First-principles data

| crystal | symmetry | theory | remark | enthalpy of mixing ΔH_mix from the P4mm end members PtRuNi2Si2 and IrRuNi2Si2 [meV/atom] |
|---|---|---|---|---|
| Ir1 Ni4 Pt1 Ru2 Si4 | I4mm, No. 107 | TPSS | doubtful: it includes the strain energy of another functional's geometry | -2.750 |